| formula | symmetry | system | theory | remark | result | experimental value |
|---|---|---|---|---|---|---|
| Sr2Al2O5 (strontium aluminum oxide) | #15 | - | PET-MAD, harmonic, on a structure that the potential relaxed and DFT didn't | - | lowest Γ-point optical phonon frequency from a machine-learned potential (negative if imaginary) -90 1/cm; highest Γ-point phonon frequency without LO-TO splitting (machine-learning potential) 914 1/cm; lowest phonon frequency at cell-doubling wavevectors from a machine-learning potential (negative if imaginary) -65 1/cm; imaginary soft-mode frequency from an ML potential (most negative value, 0 if none) -90 1/cm; phonon ω_max (MLIP) 943 1/cm | - |
| CoMnSe3 (cobalt manganese selenide) | #182 | - | r2SCAN+rVV10 | the magnetic order is undecided | maximum local magnetic moment 3.92 μB; net magnetization 0.49 T; magnitude of the spin polarization at the Fermi level 89 %; energy change from FM to the most stable non-FM ordering 43 meV per magnetic atom | - |
| scandium(III) telluride (Sc2Te3) | #70 | - | r2SCAN+rVV10 | - | ΔEf -1.44 eV/atom | - |
| magnesium iron hydride (Mg2FeH6) | #225 | - | r2SCAN meta-GGA | - | crystallographic density Dx 2.85 g/cm³; formation energy with respect to competing phases -132 meV/atom; crystal binding energy relative to isolated atoms 2.78 eV/atom | density 2.72 g/cm³ |
| ZrGe7 (zirconium germanide) | #166 | - | r2SCAN meta-GGA | - | cell volume per atom 20.4 A^3/atom | - |
| Sc2MoO6 (scandium molybdenum oxide) | #14 | - | r2SCAN meta-GGA | - | crystallographic density Dx 4.63 g/cm³; formation energy with respect to competing phases 22 meV/atom; crystal binding energy relative to isolated atoms 6.50 eV/atom | - |
| MnTlAs | P4/nmm | - | r2SCAN meta-GGA | - | cell volume per atom 24.6 A^3/atom | - |
| MnNbO3 (manganese niobium oxide) | #2 | - | r2SCAN+U | - | maximum local magnetic moment 4.13 μB; net magnetization 0.00 T; energy change from FM to the most stable non-FM ordering -25 meV per magnetic atom | - |
| CaCu3HfTc3O12 | P21/m | - | r2SCAN+U | - | energy gain of the lowest magnetic state found (collinear or noncollinear) over the trial's own order 9.1 meV per magnetic atom; stabilisation energy of non-collinear magnetic order at fixed crystal structure 9.8 meV per magnetic atom; ∠(Si, Sj) for the closest spins that are neither parallel nor antiparallel 100 degrees; energy gain of noncollinear order over the lowest collinear state 9.1 meV per magnetic atom; energy lowering from the most stable planar or collinear to a non-coplanar spin structure 0.0 meV per magnetic atom; net magnetization after relaxing the spin orientations 0.11 T | - |
| LiMoO2 (lithium molybdenum oxide) | #141 | - | r2SCAN+U | - | shear modulus G 91 GPa; Young's modulus E 223 GPa | - |
| Mg3TiSe5 (magnesium titanium selenide) | #12 | - | r2SCAN+rVV10 | - | cell volume per atom 21.6 A^3/atom | - |
| CuFeHf2O6 (copper iron hafnium oxide) | #2 | - | r2SCAN+U | - | crystallographic density Dx 7.90 g/cm³; formation energy with respect to competing phases 71 meV/atom | - |
| SrY2ZnO5 (strontium yttrium zinc oxide) | #11 | - | r2SCAN meta-GGA | - | ΔEf -3.09 eV/atom | - |
| Cs40Na10CrAg9Bi20 | #2 | - | r2SCAN meta-GGA | the magnetic order is undecided | maximum local magnetic moment 4.15 μB; net magnetization 0.02 T; energy change from FM to the most stable non-FM ordering 0.0 meV per magnetic atom | - |
| YBiCoO6 (yttrium bismuth cobalt oxide) | #33 | - | r2SCAN+U+rVV10 | - | maximum local magnetic moment 0.92 μB; net magnetization 0.00 T; energy change from FM to the most stable non-FM ordering -4 meV per magnetic atom | - |
| AgMo(PO4)F2 | P212121 | - | r2SCAN+U | - | maximum local magnetic moment 1.08 μB; net magnetization 0.19 T; energy change from FM to the most stable non-FM ordering 2 meV per magnetic atom | - |
| Sn2Nb2O5 (tin niobium oxide) | #14 | - | r2SCAN+rVV10 | - | crystallographic density Dx 5.89 g/cm³; formation energy with respect to competing phases 90 meV/atom; crystal binding energy relative to isolated atoms 6.05 eV/atom; total density of states (TDOS) at EF 0.24 per eV per atom | - |
| Cu2NiO3 | P-1 | - | r2SCAN+U | - | cell volume per atom 9.9 A^3/atom | - |
| BaCo4N2 | Immm | - | r2SCAN meta-GGA | - | cell volume per atom 19.5 A^3/atom | - |
| Sr2AuBi | Fm-3m | - | HSE06 with spin-orbit coupling | - | calculated energy gap 0.39 eV | - |
| Ti5Mo3Fe11 intermetallic | #187 | - | r2SCAN meta-GGA | - | shear modulus G 89 GPa; Young's modulus E 225 GPa | - |
| Ag4CoS3 (silver cobalt sulfide) | #139 | - | r2SCAN+rVV10 | - | ΔEf 0.01 eV/atom | - |
| CaLa2ZrSe6 | C2/m | - | r2SCAN meta-GGA | - | cell volume per atom 26.6 A^3/atom | - |
| Ge2SiO6 | P42/mnm | (101) surface | r2SCAN meta-GGA | - | surface energy γ 1.41 J/m2 | - |